HSE predicts that BrCaCsI3Rb in Imm2, no. 44 has a calculated VBM–CBM gap of 4.84 eV.
HSEsol predicts that CrMo2S2Se4 in P3m1, no. 156 ((0001) biaxial strain, ε = -1%) (remark: not the ground state; doubtful: the gap is so narrow that the bands may be crossed or inverted) has a calculated VBM–CBM gap of 0.02 eV.